AgMg3AlS5 in Cm by HSE06 -> computed band-gap energy 2.40 eV
Lu2MoO6 in I41/acd by r2SCAN -> cell volume per atom 12.2 Å3/atom